Calculated properties

Formula  System  Method  Remark  Result
an adlayer of Cp on Al-terminated NiAl(100)  1.49 nm² cell  r²SCAN+rVV10//rev-vdW-DF2  not checked against measurements  average formation energy per adsorbate with respect to CH<sub>4</sub> and H<sub>2</sub> gases, 0.7 adsorbates/nm² 4.28 eV; average formation energy per adsorbate with respect to CH<sub>4</sub> and H<sub>2</sub> gases, 1.3 adsorbates/nm² 4.35 eV; average formation energy per adsorbate with respect to CH<sub>4</sub> and H<sub>2</sub> gases, 2.0 adsorbates/nm² 4.39 eV; average formation energy per adsorbate with respect to CH<sub>4</sub> and H<sub>2</sub> gases, 2.7 adsorbates/nm² 4.41 eV; average formation energy per adsorbate with respect to CH<sub>4</sub> and H<sub>2</sub> gases, 3.3 adsorbates/nm² 4.83 eV; average formation energy per adsorbate with respect to CH<sub>4</sub> and H<sub>2</sub> gases, 4.0 adsorbates/nm² 5.19 eV
N(CH<sub>3</sub>)<sub>2</sub> adlayer on Al-terminated D0₂₃ ZrAl<sub>3</sub>(110)  slab cell with a surface area of 1.47 nm²  rev-vdW-DF2  not checked against measurements  Ē_f per adsorbate (θ = 0.7 nm⁻², zero of energy: CH<sub>4</sub>(g), NH<sub>3</sub>(g), H<sub>2</sub>(g)) 0.26 eV; Ē_f per adsorbate (θ = 1.4 nm⁻², zero of energy: CH<sub>4</sub>(g), NH<sub>3</sub>(g), H<sub>2</sub>(g)) 0.27 eV; Ē_f per adsorbate (θ = 2.0 nm⁻², zero of energy: CH<sub>4</sub>(g), NH<sub>3</sub>(g), H<sub>2</sub>(g)) 0.27 eV; Ē_f per adsorbate (θ = 2.7 nm⁻², zero of energy: CH<sub>4</sub>(g), NH<sub>3</sub>(g), H<sub>2</sub>(g)) 0.51 eV; Ē_f per adsorbate (θ = 3.4 nm⁻², zero of energy: CH<sub>4</sub>(g), NH<sub>3</sub>(g), H<sub>2</sub>(g)) 0.65 eV; Ē_f per adsorbate (θ = 4.1 nm⁻², zero of energy: CH<sub>4</sub>(g), NH<sub>3</sub>(g), H<sub>2</sub>(g)) 0.75 eV